cubic rhodium aluminide in Pm-3m, randomly distributed N interstitials, c = 6.1/100 per lattice site | LDA on PBEsol geometries (remark: a cell changed shape, which a film might not allow; not fully relaxed) | density of states at the Fermi level: 0.33 states/(eV atom)
hexagonal molybdenum monophosphide in P-6m2, unsupported 0.84-nm-thick nanosheet with (10-10) faces, made, asymmetric slab of 6 atomic layers, P-terminated top surface | RPBE on rescaled r²SCAN geometries | density of states at the Fermi level: 0.855 states/(eV atom)
cubic gold in Fm-3m, unsupported 0.73-nm-thick nanosheet with (110) faces, made, 5 ML thick | PBEsol + non-self-consistent spin-orbit coupling on rescaled r²SCAN geometries | density of states at the Fermi level: 0.318 states/(eV atom)
hexagonal elemental ruthenium in P63/mmc, unsupported 2.99-nm-thick nanosheet with (0001) faces, made, 14 ML thick | DFT-r2SCAN | density of states at the Fermi level: 0.921 states/(eV atom)